Simulation summary

formula, case, functional, remark, energy of the +1/0 charge transition level above the valence-band maximum of silicon [eV], energy of the 0/-1 charge transition level above the valence-band maximum of silicon [eV]
N on Si's site near the interface of SiO2 on Si(001) (model 2), "d_int = 3.1 Å (in Si, from interface #1)", HISS, one site in one model; the same calculation in HSE06 missed its lab check, 0.29, 1.23